DFT results

At the DFT-HSE06 level, a calcium dopant on an aluminum site complexed with a gallium dopant on an aluminum site in wurtzite AlN (charge 0, spin 1/2, about C1 symmetry) shows a total aluminum spin population of 0.00 electrons, a total calcium spin population of 0.05 electrons, a total gallium spin population of -0.01 electrons and a total nitrogen spin population of 0.96 electrons.